{"formula": "monoclinic Co2Mn3", "sg": "C2/c, No. 15", "xc": "MEAM (force field)", "bulk modulus B [GPa]": 167}